According to G0W0@ωB97X-D3(BJ)//ωB97X-D3(BJ), gaseous B(CF3)2 (name: bis(trifluoromethyl)boron) (remark: not checked against measurements) has a BE of occupied level 1 (levels counted from the highest, degeneracies grouped) of 10.8 eV, a BE of occupied level 2 (levels counted from the highest, degeneracies grouped) of 13.8 eV, a BE of occupied level 3 (levels counted from the highest, degeneracies grouped) of 15.3 eV, a BE of occupied level 4 (levels counted from the highest, degeneracies grouped) of 15.8 eV, a BE of occupied level 5 (levels counted from the highest, degeneracies grouped) of 15.8 eV and a BE of occupied level 6 (levels counted from the highest, degeneracies grouped) of 16.4 eV.
According to G0W0@ωB97X-D3(BJ)//ωB97X-D3(BJ), gaseous GeCl2(NMe2)2 (name: dichlorobis(dimethylamino)germane) has a BE of occupied level 1 (levels counted from the highest, degeneracies grouped) of 9.0 eV, a BE of occupied level 2 (levels counted from the highest, degeneracies grouped) of 9.3 eV, a BE of occupied level 3 (levels counted from the highest, degeneracies grouped) of 11.4 eV, a BE of occupied level 4 (levels counted from the highest, degeneracies grouped) of 11.7 eV, a BE of occupied level 5 (levels counted from the highest, degeneracies grouped) of 11.8 eV and a BE of occupied level 6 (levels counted from the highest, degeneracies grouped) of 12.6 eV.
According to G0W0@ωB97X-D3(BJ)//ωB97X-D3(BJ), gaseous Sc(OMe)3 (name: trimethoxoscandium) (remark: not checked against measurements) has a BE of occupied level 1 (levels counted from the highest, degeneracies grouped) of 9.7 eV, a BE of occupied level 2 (levels counted from the highest, degeneracies grouped) of 10.1 eV, a BE of occupied level 3 (levels counted from the highest, degeneracies grouped) of 10.4 eV, a BE of occupied level 4 (levels counted from the highest, degeneracies grouped) of 14.6 eV, a BE of occupied level 5 (levels counted from the highest, degeneracies grouped) of 15.0 eV and a BE of occupied level 6 (levels counted from the highest, degeneracies grouped) of 15.0 eV.
At the G0W0@ωB97X-D3(BJ)//ωB97X-D3(BJ) level, gaseous GaMe2(OSiMe3) (name: dimethyl(trimethylsiloxo)gallium) shows a BE of occupied level 1 (levels counted from the highest, degeneracies grouped) of 9.8 eV.
According to G0W0@ωB97X-D3(BJ)//ωB97X-D3(BJ), gaseous W(OH) (name: hydroxotungsten) (remark: not checked against measurements; a ground state's spin is unsure) has a BE of occupied level 1 (levels counted from the highest, degeneracies grouped) of 6.8 eV, a BE of occupied level 2 (levels counted from the highest, degeneracies grouped) of 8.3 eV, a BE of occupied level 3 (levels counted from the highest, degeneracies grouped) of 8.4 eV, a BE of occupied level 4 (levels counted from the highest, degeneracies grouped) of 13.1 eV, a BE of occupied level 5 (levels counted from the highest, degeneracies grouped) of 13.6 eV and a BE of occupied level 6 (levels counted from the highest, degeneracies grouped) of 13.8 eV.
At the G0W0@ωB97X-D3(BJ)//ωB97X-D3(BJ) level, gaseous TiCpH2 (name: (cyclopentadienyl)dihydridotitanium) (remark: not checked against measurements) shows a BE of occupied level 1 (levels counted from the highest, degeneracies grouped) of 7.8 eV, a BE of occupied level 2 (levels counted from the highest, degeneracies grouped) of 9.6 eV, a BE of occupied level 3 (levels counted from the highest, degeneracies grouped) of 9.6 eV, a BE of occupied level 4 (levels counted from the highest, degeneracies grouped) of 9.7 eV, a BE of occupied level 5 (levels counted from the highest, degeneracies grouped) of 9.8 eV and a BE of occupied level 6 (levels counted from the highest, degeneracies grouped) of 10.3 eV.
At the G0W0@ωB97X-D3(BJ)//ωB97X-D3(BJ) level, gaseous Ga(tBu)2 (name: bis(tert-butyl)gallium) (remark: not checked against measurements) shows a BE of occupied level 1 (levels counted from the highest, degeneracies grouped) of 6.6 eV, a BE of occupied level 2 (levels counted from the highest, degeneracies grouped) of 8.1 eV, a BE of occupied level 3 (levels counted from the highest, degeneracies grouped) of 8.6 eV, a BE of occupied level 4 (levels counted from the highest, degeneracies grouped) of 11.1 eV, a BE of occupied level 5 (levels counted from the highest, degeneracies grouped) of 11.6 eV and a BE of occupied level 6 (levels counted from the highest, degeneracies grouped) of 11.8 eV.
According to G0W0@ωB97X-D3(BJ)//ωB97X-D3(BJ), gaseous HfOCl2 (name: dichlorooxohafnium) (remark: not checked against measurements) has a BE of occupied level 1 (levels counted from the highest, degeneracies grouped) of 11.3 eV, a BE of occupied level 2 (levels counted from the highest, degeneracies grouped) of 11.5 eV, a BE of occupied level 3 (levels counted from the highest, degeneracies grouped) of 11.9 eV, a BE of occupied level 4 (levels counted from the highest, degeneracies grouped) of 12.3 eV, a BE of occupied level 5 (levels counted from the highest, degeneracies grouped) of 12.5 eV and a BE of occupied level 6 (levels counted from the highest, degeneracies grouped) of 12.6 eV.
At the G0W0@ωB97X-D3(BJ)//ωB97X-D3(BJ) level, gaseous TeCl(NHtBu) (name: (tert-butylamido)chlorotellurium) shows a BE of occupied level 1 (levels counted from the highest, degeneracies grouped) of 8.2 eV.
According to G0W0@ωB97X-D3(BJ)//ωB97X-D3(BJ), gaseous AsH2(SiMe3) (name: (trimethylsilyl)arsine) has a BE of occupied level 1 (levels counted from the highest, degeneracies grouped) of 9.1 eV, a BE of occupied level 2 (levels counted from the highest, degeneracies grouped) of 10.6 eV, a BE of occupied level 3 (levels counted from the highest, degeneracies grouped) of 11.1 eV, a BE of occupied level 4 (levels counted from the highest, degeneracies grouped) of 11.4 eV, a BE of occupied level 5 (levels counted from the highest, degeneracies grouped) of 12.6 eV and a BE of occupied level 6 (levels counted from the highest, degeneracies grouped) of 13.7 eV.
At the G0W0@ωB97X-D3(BJ)//ωB97X-D3(BJ) level, gaseous SiHF2Cl (name: chlorodifluorosilane) shows a BE of occupied level 1 (levels counted from the highest, degeneracies grouped) of 13.0 eV, a BE of occupied level 2 (levels counted from the highest, degeneracies grouped) of 13.1 eV, a BE of occupied level 3 (levels counted from the highest, degeneracies grouped) of 14.1 eV, a BE of occupied level 4 (levels counted from the highest, degeneracies grouped) of 15.8 eV, a BE of occupied level 5 (levels counted from the highest, degeneracies grouped) of 16.1 eV and a BE of occupied level 6 (levels counted from the highest, degeneracies grouped) of 16.5 eV.
According to G0W0@ωB97X-D3(BJ)//ωB97X-D3(BJ), gaseous SiH4 (name: silane) has a BE of occupied level 1 (levels counted from the highest, degeneracies grouped) of 12.9 eV and a BE of occupied level 2 (levels counted from the highest, degeneracies grouped) of 18.6 eV.
At the G0W0@ωB97X-D3(BJ)//ωB97X-D3(BJ) level, gaseous RuOF2 (name: difluorooxoruthenium) (remark: not checked against measurements) shows a BE of occupied level 1 (levels counted from the highest, degeneracies grouped) of 10.6 eV, a BE of occupied level 2 (levels counted from the highest, degeneracies grouped) of 10.8 eV, a BE of occupied level 3 (levels counted from the highest, degeneracies grouped) of 14.4 eV, a BE of occupied level 4 (levels counted from the highest, degeneracies grouped) of 14.8 eV, a BE of occupied level 5 (levels counted from the highest, degeneracies grouped) of 15.3 eV and a BE of occupied level 6 (levels counted from the highest, degeneracies grouped) of 15.9 eV.
At the G0W0@ωB97X-D3(BJ)//ωB97X-D3(BJ) level, gaseous C5F12 (name: perfluoropentane) shows a BE of occupied level 1 (levels counted from the highest, degeneracies grouped) of 13.2 eV, a BE of occupied level 2 (levels counted from the highest, degeneracies grouped) of 14.7 eV, a BE of occupied level 3 (levels counted from the highest, degeneracies grouped) of 15.5 eV, a BE of occupied level 4 (levels counted from the highest, degeneracies grouped) of 16.1 eV, a BE of occupied level 5 (levels counted from the highest, degeneracies grouped) of 16.4 eV and a BE of occupied level 6 (levels counted from the highest, degeneracies grouped) of 16.8 eV.
At the G0W0@ωB97X-D3(BJ)//ωB97X-D3(BJ) level, gaseous WCl3(OH) (name: trichloro(hydroxo)tungsten) (remark: not checked against measurements) shows a BE of occupied level 1 (levels counted from the highest, degeneracies grouped) of 8.2 eV, a BE of occupied level 2 (levels counted from the highest, degeneracies grouped) of 11.6 eV, a BE of occupied level 3 (levels counted from the highest, degeneracies grouped) of 12.0 eV, a BE of occupied level 4 (levels counted from the highest, degeneracies grouped) of 12.2 eV, a BE of occupied level 5 (levels counted from the highest, degeneracies grouped) of 12.7 eV and a BE of occupied level 6 (levels counted from the highest, degeneracies grouped) of 12.8 eV.
According to G0W0@ωB97X-D3(BJ)//ωB97X-D3(BJ), gaseous TaF5(SMe2) (name: (dimethyl sulfide)pentafluorotantalum) (remark: not checked against measurements) has a BE of occupied level 1 (levels counted from the highest, degeneracies grouped) of 10.9 eV, a BE of occupied level 2 (levels counted from the highest, degeneracies grouped) of 12.8 eV, a BE of occupied level 3 (levels counted from the highest, degeneracies grouped) of 14.0 eV, a BE of occupied level 4 (levels counted from the highest, degeneracies grouped) of 14.1 eV, a BE of occupied level 5 (levels counted from the highest, degeneracies grouped) of 14.7 eV and a BE of occupied level 6 (levels counted from the highest, degeneracies grouped) of 15.2 eV.